Computed values

TaO2 (space group P21/c), (010) surface, 9.6 Å film
functional: r²SCAN
specific surface energy: 1.3 J m⁻²

RuO2 (space group C2/m), (100) surface, 13.8 Å film
functional: r²SCAN
specific surface energy: 1.3 J m⁻²

cubic AgAuSb (space group F$\bar{4}$3m), (110) surface plane, film thickness 4.5 Å
functional: HSEsol
remark: doubtful: it includes the strain energy of another functional's geometry
specific surface energy: 0.7 J m⁻²

orthorhombic BeF$_{3}$Rb (space group P2$_{1}$2$_{1}$2$_{1}$), (001) surface plane, film thickness 18.8 Å
functional: LDA
remark: doubtful: it includes the strain energy of another functional's geometry
specific surface energy: 0.4 J m⁻²

γ-cesium lead iodide, (001) surface plane, film thickness 8.8 Å
functional: HSE06
specific surface energy: 0.1 J m⁻²

rhombohedral Ca$_{2}$Si$_{2}$SrZn$_{2}$ (space group R$\bar{3}$m), (11$\bar{2}$0) surface plane, film thickness 6.3 Å
functional: r2SCAN+SOC
remark: doubtful: it includes the strain energy of another functional's geometry
specific surface energy: 0.9 J m⁻²

orthorhombic AlCoNb (space group Pnma), (010) surface plane, film thickness 5.8 Å
functional: HSE06
remark: doubtful: it includes the strain energy of another functional's geometry
specific surface energy: 2.3 J m⁻²

tetragonal CN$_{2}$Ti$_{3}$ (space group P4/nmm), (100) surface plane, film thickness 7.5 Å
functional: r²SCAN
specific surface energy: 3.3 J m⁻²

Pb4S3Se (space group P21/m), (001) surface, 11.9 Å film
functional: PBEsol
specific surface energy: 0.2 J m⁻²

trigonal Co$_{2}$NiSi$_{5}$V (space group P3m1), (11$\bar{2}$0) surface plane, film thickness 7.5 Å
functional: HSE06
remark: doubtful: it includes the strain energy of another functional's geometry
specific surface energy: 2.1 J m⁻²

orthorhombic NbNi$_{2}$Rh (space group Pmmn), (001) surface plane, film thickness 4.6 Å
functional: HSE06
remark: doubtful: it includes the strain energy of another functional's geometry
specific surface energy: 2.8 J m⁻²

tetragonal CoGeMg (space group P4/nmm), (100) surface plane, film thickness 17.3 Å
functional: HSE06
remark: doubtful: it includes the strain energy of another functional's geometry
specific surface energy: 1.6 J m⁻²

cubic GeIrMnTi (space group F$\bar{4}$3m), (110) surface plane, film thickness 4.2 Å
functional: PET-OMat-S (machine-learned potential)
specific surface energy: 1.7 J m⁻²

tetragonal AgGaO$_{4}$Zn$_{2}$ (space group I$\bar{4}$2m), (100) surface plane, film thickness 9.6 Å
functional: HSE06
specific surface energy: 1.2 J m⁻²

Cu2PSe4 (space group I-42m), (101) surface, 14.5 Å film
functional: LDA
remark: doubtful: it includes the strain energy of another functional's geometry
specific surface energy: 0.4 J m⁻²

rhombohedral Ni$_{2}$Pd$_{2}$Zn$_{3}$ (space group R$\bar{3}$m), (100) surface plane, film thickness 10.0 Å
functional: HSE06
remark: doubtful: it includes the strain energy of another functional's geometry
specific surface energy: 1.7 J m⁻²

monoclinic ordered Mg$_{0.2}$Cd$_{0.8}$Se$_{0.2}$Te$_{0.8}$ (space group Cm), (010) surface plane, film thickness 9.1 Å
functional: PBEsol
specific surface energy: 0.3 J m⁻²

rhombohedral strontium titanate (SrTiO$_{3}$) (space group R$\bar{3}$), (10$\bar{1}$1) surface plane, film thickness 8.9 Å
functional: r2SCAN+D3(BJ)
specific surface energy: 1.0 J m⁻²

In2Ga2S3Se3 (space group C2), (100) surface, 9.5 Å film
functional: HSE06
remark: doubtful: it includes the strain energy of another functional's geometry
specific surface energy: 0.2 J m⁻²

orthorhombic Al$_{3}$Ir$_{2}$La (space group Cmcm), (110) surface plane, film thickness 18.5 Å
functional: r2SCAN+D3(BJ)-ATM
specific surface energy: 1.8 J m⁻²

rhombohedral AlAs$_{2}$B (space group R3m), (11$\bar{2}$0) surface plane, film thickness 9.2 Å
functional: HSE06
remark: doubtful: it includes the strain energy of another functional's geometry
specific surface energy: 0.6 J m⁻²

Sc2Ag2C (space group R-3m), (10-11) surface, 11.2 Å film
functional: PBEsol
remark: doubtful: the cells may differ in a second way, such as a distortion that only some of them made, so their differences needn't come from the stated change
specific surface energy: 1.1 J m⁻²

LaPtAlSi2 (space group I4mm), (100) surface, 13.0 Å film
functional: HISS
remark: doubtful: it includes the strain energy of another functional's geometry
specific surface energy: 1.1 J m⁻²

PbTe2 (space group Pnnm), (001) surface, 9.5 Å film
functional: SCAN
remark: doubtful: it includes the strain energy of another functional's geometry
specific surface energy: 0.2 J m⁻²

Cs2TlAs (space group P21/m), (010) surface, 5.0 Å film
functional: HSE06
specific surface energy: 0.1 J m⁻²

tetragonal hafnium germanate (HfGeO$_{4}$) (space group P4/nbm), (100) surface plane, film thickness 5.1 Å
functional: PBEsol
specific surface energy: 0.9 J m⁻²

tetragonal In$_{4}$PdY$_{5}$ (space group P4/mmm), (110) surface plane, film thickness 5.0 Å
functional: HISS
remark: doubtful: it includes the strain energy of another functional's geometry
specific surface energy: 0.9 J m⁻²

YTiIr2Al (space group I-4m2), (100) surface, 6.0 Å film
functional: MACE-MPA-0 (machine-learned potential)
specific surface energy: 1.5 J m⁻²

tetragonal AuNi$_{2}$Sn (space group I4/mmm), (101) surface plane, film thickness 4.4 Å
functional: PBEsol
specific surface energy: 1.2 J m⁻²

tetragonal Cl$_{5}$Cs$_{2}$Ni (space group I4mm), (100) surface plane, film thickness 14.4 Å
functional: PET-OMat-S (machine-learned potential)
specific surface energy: 0.1 J m⁻²

Sc3ZnN (space group Cmcm), (110) surface, 9.4 Å film
functional: r²SCAN
specific surface energy: 1.5 J m⁻²

Cu2HfSe2Te (space group C2/m), (110) surface, 11.5 Å film
functional: PBEsol
specific surface energy: 0.6 J m⁻²